Calculated properties

Ag, (001) surface, film 8.2 angstroms in thickness / revPBE / γ<sub>surf</sub>: 0.66 J m-2 [observed: Ag (Fm-3m): mean surface energy 1.14 J/m² (crystal-vapor)]